formula, case, method, remark, desorption energy of the etching product [eV]
β-ZrF4(-111), "reaction Zr(NMe2)4* → Zr vacancy + Zr(NMe2)4(g) at a top Zr atom (originally bonded to 6 F), 1.80 nm² cell", HSE06-D3(BJ)//r2SCAN+rVV10, not checked against measurements; a state may be metastable, 2.76
six-coordinate site of α-AlF3(01-12), "reaction Al(py)2* + 3 F* → Al vacancy + AlF3(py)2(g) (py = pyridine) at a top Al atom (originally bonded to 6 F), 1.92 nm² cell", r2SCAN+rVV10, not checked against measurements; a state may be metastable, 5.13
"fluorinated α-Al2O3(0001), with 10.2 F per nm²", "reaction Al(N2H4)* + 3 F* → Al vacancy + AlF3(N2H4)(g) at a top Al atom (originally bonded to 3 F and 3 O), in a rebuilt form of the surface, 1.37 nm² cell", HSE06-D3(BJ)//r2SCAN+rVV10, "not checked against measurements; the surface has many rebuilt forms, and lower ones may exist", 5.43
β-ZrF4(100) with one ZrF4 adunit, "reaction Zr(acnac)* + 3 F* → ZrF3(acnac)(g) (acnac = 4-iminopent-2-en-2-olate) at the added Zr atom (originally bonded to 6 F), 1.54 nm² cell", rev-vdW-DF2//r2SCAN+rVV10, not checked against measurements, 1.90
MnCl2(10-14), "reaction Mn(CNCH3)* + 2 Cl* → Mn vacancy + MnCl2(CNCH3)(g) at a top Mn atom (originally bonded to 5 Cl), 1.58 nm² cell", HSE06-D3(BJ)//r2SCAN+rVV10, not checked against measurements, 2.96
non-crystalline GaF3, "reaction Ga(Me2amd)2* + F* → Ga vacancy + GaF(Me2amd)2(g) (Me2amd = N,N'-dimethylacetamidinate) at a top Ga atom (originally bonded to 5 F), 1.39 nm² cell", HSE06-D3(BJ)//r2SCAN+rVV10, not checked against measurements; one site of one small amorphous model, 3.38
MgF2(110), "reaction Mg(Me2amd)* + F* → Mg vacancy + MgF(Me2amd)(g) (Me2amd = N,N'-dimethylacetamidinate) at a top Mg atom (originally bonded to 5 F), 1.58 nm² cell", HSE06-D3(BJ)//r2SCAN+rVV10, not checked against measurements, 5.53
SrF2(111), "reaction Sr(OiPr)2* → Sr vacancy + Sr(OiPr)2(g) at a top Sr atom (originally bonded to 7 F), 1.29 nm² cell", rev-vdW-DF2//r2SCAN+rVV10, not checked against measurements, 6.19
F-terminated m-ZrO2(-111) (18.0 F nm⁻²), "reaction Zr(C2H5)3* + F* → Zr vacancy + ZrF(C2H5)3(g) at a top Zr atom (originally bonded to 6 F; already out on the surface, 6.4 Å from its lattice site), in a rebuilt form of the surface, 1.33 nm² cell", rev-vdW-DF2//r2SCAN+rVV10, "not checked against measurements; the last uptake includes an O atom's return to its site; the surface has many rebuilt forms, and lower ones may exist; the surface is metastable, as it has a lower form", 2.02
six-coordinated surface site of ScF3(100), "reaction ScBr2* + F* → Sc vacancy + ScFBr2(g) at a top Sc atom (originally bonded to 6 F), 1.62 nm² cell", r2SCAN+rVV10, not checked against measurements; includes a rearrangement of the surface; the vacancy's form may be peculiar to r2SCAN+rVV10, 4.79
ZnF2(110), "reaction Zn(tfac)* + F* → Zn vacancy + ZnF(tfac)(g) (tfac = trifluoroacetylacetonate) at a top Zn atom (originally bonded to 5 F), 1.65 nm² cell", ωB97M-V//r2SCAN+rVV10, not checked against measurements, 3.77
chlorinated (-111)-oriented slab of monoclinic HfO2 with 9.2 × 10¹⁴ chlorine atoms per cm², "reaction Hf(CH3COO)* + 3 Cl* → Hf vacancy + HfCl3(CH3COO)(g) at a top Hf atom (originally bonded to 4 O and 3 Cl), 1.31 nm² cell", RPBE//r2SCAN+rVV10, not checked against measurements; includes the strain of a crowded layer; may include a rearrangement of the surface, -0.13
α-PdCl2(110), "reaction Pd(Me2amd)2* → Pd vacancy + Pd(Me2amd)2(g) (Me2amd = N,N'-dimethylacetamidinate) at a top Pd atom (originally bonded to 4 Cl), 1.55 nm² cell", r2SCAN+rVV10, not checked against measurements, 3.98
fluorinated (110) surface of rutile SnO2 bearing 9.3 F atoms per nm², "reaction Sn(NH2)4* → Sn vacancy + Sn(NH2)4(g) at a top Sn atom (originally bonded to 5 O and 1 F), 1.29 nm² cell", r2SCAN+rVV10, "not checked against measurements; a state is an ion pair, not a neutral adsorbed molecule; a state may be metastable; sensitive to the slab's thickness", 4.04
MgO(100) at zero adsorbate coverage, "reaction MgCl2(THF)2* + 2 H* (on O) → Mg vacancy holding 2 H + MgCl2(THF)2(g) at a top Mg atom (originally bonded to 5 O), 1.41 nm² cell", rev-vdW-DF2//r2SCAN+rVV10, not checked against measurements; a state may be metastable, 2.00
CdF2(111), "reaction CdH* + F* → Cd vacancy + CdHF(g) at a top Cd atom (originally bonded to 7 F), 1.50 nm² cell", rev-vdW-DF2//r2SCAN+rVV10, not checked against measurements; a state may be metastable, 2.47
CoF2(110), "reaction CoCl* + F* → Co vacancy + CoFCl(g) at a top Co atom (originally bonded to 5 F), 1.25 nm² cell", HSE06-D3(BJ)//r2SCAN+rVV10, not checked against measurements, 4.15
"fluorinated anatase TiO2(101), with 10.3 F per nm²", "reaction Ti(NMe2)3* + F* → Ti vacancy + TiF(NMe2)3(g) at a top Ti atom (originally bonded to 4 O and 2 F), 1.16 nm² cell", rev-vdW-DF2//r2SCAN+rVV10, not checked against measurements; a state may be metastable, 2.47
BaF2(111), "reaction Ba(NH3)* + 2 F* → Ba vacancy + BaF2(NH3)(g) at a top Ba atom (originally bonded to 7 F), 1.48 nm² cell", rev-vdW-DF2//r2SCAN+rVV10, not checked against measurements, 5.27
CoCl2(10-14) slab with one more CoCl2 unit, "reaction Co(C2H5)2* → Co(C2H5)2(g) at the added Co atom (originally bonded to 4 Cl), 1.49 nm² cell", r2SCAN+rVV10, not checked against measurements; another spin state is close in energy, 1.97
LiF(100), "reaction Li(N2H4)* + F* → Li vacancy + LiF(N2H4)(g) at a top Li atom (originally bonded to 5 F), 1.18 nm² cell", rev-vdW-DF2//r2SCAN+rVV10, not checked against measurements, 3.25
non-crystalline HfOF2, "reaction Hf(HCOO)4* → Hf vacancy + Hf(HCOO)4(g) at a top Hf atom (originally bonded to 6 F), 1.39 nm² cell", rev-vdW-DF2//r2SCAN+rVV10, not checked against measurements; one site of one small amorphous model, 3.49
NiCl2(10-14) slab with one more NiCl2 unit, "reaction Ni(NMe2)* + Cl* → NiCl(NMe2)(g) at the added Ni atom (originally bonded to 4 Cl), 1.44 nm² cell", rev-vdW-DF2//r2SCAN+rVV10, not checked against measurements; its electronic state is in doubt, 1.48